D03 Fe3Ga (#225), Os_Fe (next to 8 Fe), substituted fraction x = 1/24 by r²SCAN+rVV10 -> DOS within ~0.4 eV of E_F 0.756 states/eV per atom, spin polarisation near the Fermi level -54.25 %, total spin magnetic moment of the cell 59.81 μ_B, maximum atom-resolved spin moment 2.749 μ_B
ScZn2Ge (#123) by optPBE-vdW -> DOS within ~0.4 eV of E_F 0.317 states/eV per atom
Y3PdNiCuAl3 (#143) by HSE06 -> DOS within ~0.4 eV of E_F 0.560 states/eV per atom
Hf2S (#194) by vdW-DF-C09 -> DOS within ~0.4 eV of E_F 0.471 states/eV per atom
Ta3V8Au (#156), neutral Va_V (site 3 of 4), 36-site supercell by OFR2 -> DOS within ~0.4 eV of E_F 1.078 states/eV per atom
MgLaRhGe2 (I-4m2) by r2SCAN -> DOS within ~0.4 eV of E_F 0.488 states/eV per atom
Pd4Zn2GaSn (#123), neutral Sn_Pd, 32-site supercell by OFR2 -> DOS within ~0.4 eV of E_F 0.345 states/eV per atom
Ta8Nb5 (P-1), neutral Nb-on-Ta antisite (site 4 of 4), 26-atom cell by r2SCAN -> DOS within ~0.4 eV of E_F 1.259 states/eV per atom
Pd3TlH (#221), Ge_Tl, substituted fraction x = 1/7 by PBEsol (remark: doubtful: the average over energy may be far from the value at the Fermi level itself, and can even change the other way) -> DOS within ~0.4 eV of E_F 0.138 states/eV per atom
Rh3Ge2 (#164) by optB88-vdW (remark: doubtful) -> DOS within ~0.4 eV of E_F 0.321 states/eV per atom
Mg2Hf2Ti (I4/mmm), neutral Hf vacancy, 25-atom cell by PBEsol -> DOS within ~0.4 eV of E_F 0.818 states/eV per atom
LaRu2GeP (#107), neutral La_i, 25-site supercell by optB86b-vdW -> DOS within ~0.4 eV of E_F 0.424 states/eV per atom
α-SnO, Sb_Sn, with 12.5% antimony by rev-vdW-DF2 -> DOS within ~0.4 eV of E_F 0.143 states/eV per atom
Sc6Bi2SbSe3 (#12) by PBEsol -> DOS within ~0.4 eV of E_F 0.493 states/eV per atom, Voigt–Reuss–Hill shear modulus 44.36 GPa, VRH Young's modulus 111.7 GPa, highest Γ-point phonon frequency of the simulation cell 241.1 cm-1, E_mix (ref. Sc2BiSe and Sc2SbSe, both R-3m) 1.456 meV/atom, Hill-averaged Poisson ratio 0.259
NbRh (#123), Pd_Rh, with 6.25% palladium by PBEsol -> DOS within ~0.4 eV of E_F 0.825 states/eV per atom
MgNiPd3Ag4 (#44) by PBEsol -> DOS within ~0.4 eV of E_F 0.718 states/eV per atom, E_mix (ref. MgPd4Ag4 and MgNi4Ag4, both I4/mmm) 10.18 meV/atom
La2Pd2Zn (#12) by HSE12 -> DOS within ~0.4 eV of E_F 0.507 states/eV per atom
Y4ZnN3 (P63/mmc), neutral N interstitial, 48-atom cell by r2SCAN -> DOS within ~0.4 eV of E_F 0.345 states/eV per atom
VTaO4 (I-4m2), neutral Ta vacancy, 30-atom cell by r²SCAN+D3(BJ) -> DOS within ~0.4 eV of E_F 0.145 states/eV per atom, spin polarisation near the Fermi level 90.10 %, total spin magnetic moment of the cell 5 μ_B, maximum atom-resolved spin moment 1.623 μ_B
Sc3Pd2NiSn3 (#189), neutral Sn_Pd, 27-site supercell by BEEF-vdW -> DOS within ~0.4 eV of E_F 0.504 states/eV per atom
YRuSn3 (#107), Ta_Y, substituted fraction x = 1/5 by r2SCAN -> DOS within ~0.4 eV of E_F 0.445 states/eV per atom
6H-BaFeO3, Cd_Fe (site 2 of 2), substituted fraction x = 1/6 by optB88-vdW -> DOS within ~0.4 eV of E_F 0.282 states/eV per atom, spin polarisation near the Fermi level -34.26 %, total spin magnetic moment of the cell 17.2 μ_B, maximum atom-resolved spin moment 3.614 μ_B
Ba2Pd3Ga4Sn (C222), La substituting for Ba, 1 in 6 by PBEsol -> DOS within ~0.4 eV of E_F 0.545 states/eV per atom
Cr3WMo2C6 (#156) by r²SCAN+SOC -> DOS within ~0.4 eV of E_F 0.286 states/eV per atom